1. Sc3Rh5B2 in P4/mbm, DFT-r2SCAN optimised crystal structure: hybrid DFT (HSE06) G/A (ballistic) across (001) 0.498 ×10¹⁵ S/m², G/A (ballistic) across (100) 0.254 ×10¹⁵ S/m², G/A (ballistic) across (110) 0.225 ×10¹⁵ S/m², G/A (ballistic) across (101) 0.490 ×10¹⁵ S/m², G/A (ballistic) across (111) 0.482 ×10¹⁵ S/m²
2. gas-phase negative ion formation via e⁻ + IrClBr → IrBr + Cl⁻: CCSD(T)//ωB97X-D3(BJ) (remark: not checked against measurements) reaction threshold energy from thermochemistry at 0 K 0.39 eV